First-principles data

SnGe2S5Te (#1), with the lattice vectors of Hf2SnS5Te; r2SCAN+D3(BJ); lowest ω_opt(Γ) (< 0 if imaginary): 75.36 cm^-1
Ta2Nb2CN (#156); DFT-HSE06; elastic stiffness coefficient c33: 488.0 GPa; elastic stiffness coefficient c44: 129.5 GPa; Poisson's ratio (Voigt–Reuss–Hill average): 0.281; aggregate compressional wave velocity V_P: 6.259 km/s; polycrystalline transverse sound velocity: 3.453 km/s; Debye temperature derived from elastic moduli: 480.2 K
HfSeTe (#156); sX-LDA; calculated band gap E_g: 0.0 eV
TiNb2CN2 (Amm2); DFT-r2SCAN; mean atomic volume: 11 Å³/atom
In2Al4P3Sb3 (#156); DFT-r2SCAN; formation energy per atom: -0.4 eV/atom
MgZrCo (Cmcm), at 9 GPa; DFT-PBEsol; lowest ω_opt(Γ) (< 0 if imaginary): 102.2 cm^-1
MnFe2Al2In (I4/mmm); DFT (LDA); DOS within ~0.4 eV of E_F: 1.070 states/eV per atom; spin polarization near the Fermi level: -44.62 %; maximum local spin moment: 2.397 μB
InSb3STeSe4 (#8); r2SCAN+D3(BJ)-ATM; formation energy referenced to the Cm phases of InSb3STe5 and InSb3SSe5: -2.423 meV atom⁻¹